First-principles data

gaseous ZnMe(nPr), name: methyl(propyl)zinc / PBE0-D3(BJ)//ωB97X-D3(BJ) / vertical ionization energy 8.70 eV
t-ZrO₂:Fe (P42/nmc) with 18.8% Fe on the cation sublattice and 4.69% charge-compensating V_O on the O sublattice, stress-free, one quasi-random Zr26Fe6O61 cell / DFT-r2SCAN (remark: not checked against measurements; the tetragonal cell is distorted, and is tetragonal only on average) / mean optical permittivity 5.27